First-principles data

Compound; Space group; System; Functional; Remark; Surface energy γ [J m-2]
BC3Sc3 (110) surface; #123; d_slab = 11.7 Å; DFT (LDA); doubtful: it includes the strain energy of another functional's geometry; 1.53
SiTi2 (10-10) surface; #194; d_slab = 3.8 Å; DFT (PBEsol); -; 2.44
Mg2SiZn (010) surface; #38; d_slab = 11.7 Å; PET-OMAD-S (machine-learned potential); -; 0.89
RbS4TlY2 (11-20) surface; #187; d_slab = 6.0 Å; HISS; doubtful: it includes the strain energy of another functional's geometry; 0.72
BaIn2Te4; P4/nbm; (101) surface, 13.6 Å film; DFT (PBEsol); -; 0.44
RhW (110) surface; #123; d_slab = 11.6 Å; SevenNet-l3i5 (machine-learned potential); -; 2.42
B8 aluminum phosphide (10-10) surface; -; d_slab = 9.3 Å; HSE12; doubtful: it includes the strain energy of another functional's geometry; 1.22
MnRuNiAl; F-43m; (110) surface, 6.2 Å film; SOGGA; doubtful: it includes the strain energy of another functional's geometry; 2.47
In2P2Sr (11-20) surface; #166; d_slab = 8.2 Å; SOGGA; doubtful: it includes the strain energy of another functional's geometry; 0.78
CoAu5; P4/mmm; (110) surface, 8.1 Å film; DFT (r2SCAN); -; 1.17
Fe4Co4PtNi; Amm2; (010) surface, 3.6 Å film; PET-OMat-S (machine-learned potential); -; 2.36
ordered Hf0.5Zr1.5Pd (110) surface; #99; d_slab = 9.3 Å; DFT (r2SCAN); -; 1.85
Sr2MgAg; P4/mmm; (110) surface, 11.1 Å film; PET-OMat-S (machine-learned potential); -; 0.39
CCr2Pd2 (10-11) surface; #166; d_slab = 9.6 Å; HSEsol; doubtful: it includes the strain energy of another functional's geometry; 0.15
Pd8Au; I4/mmm; (100) surface, 16.5 Å film; WC; doubtful: it includes the strain energy of another functional's geometry; 2.00
MgZr2In; I4/mmm; (100) surface, 10.9 Å film; PET-OMat-S (machine-learned potential); -; 1.28
Au3CoCu2Sn6 (100) surface; #12; d_slab = 13.0 Å; hybrid DFT (HSE06); doubtful: it includes the strain energy of another functional's geometry; 0.88
Mg2PtSr (11-20) surface; #160; d_slab = 11.5 Å; r2SCAN+SOC; doubtful: it includes the strain energy of another functional's geometry; 0.75
IrRuSi2Sr (100) surface; #119; d_slab = 6.2 Å; DFT (r2SCAN); -; 1.88
W4Rh5Zn; P4/mmm; (101) surface, 10.9 Å film; AM05; doubtful: it includes the strain energy of another functional's geometry; 3.33
IrLiMnO6 (11-20) surface; #149; d_slab = 5.0 Å; PET-OMat-S (machine-learned potential); -; 0.72
Ir5Ru (100) surface; #65; d_slab = 5.7 Å; MACE-MPA-0 (machine-learned potential); -; 3.00
Al2CoNi2 (001) surface; #139; d_slab = 7.2 Å; DFT (r2SCAN); -; 2.47
Rb2NiBr4Cl2; I4/mmm; (101) surface, 17.3 Å film; SG4; doubtful: it includes the strain energy of another functional's geometry; 0.06